Calculated properties

hexagonal Hf in P6_3/mmc, hexagonal, K diffusion via vacancies, Hf-site substitutional–vacancy pair, vacancy also on the Hf site
functional: PBEsol on r2SCAN geometries
remark: the same calculation in r2SCAN missed its lab check on differences between solutes
intrinsic diffusion activation energy (equilibrium vacancies): 2.95 eV
Ea for diffusion at constant cv: 0.59 eV

IrSi in Pnma, Co migration by the vacancy mechanism, on Ir's site, paired with a vacancy of Ir, axes b < a < c, rich limits set by the pure elements or spontaneous vacancies, ignoring other compounds
functional: PBEsol on r2SCAN geometries
remark: the same calculation in r2SCAN missed its lab check; diffusion in real samples may be far faster
activation energy for diffusion including vacancy formation in the iridium-rich limit: 4.64 eV
activation energy for diffusion including vacancy formation in the silicon-rich limit: 3.18 eV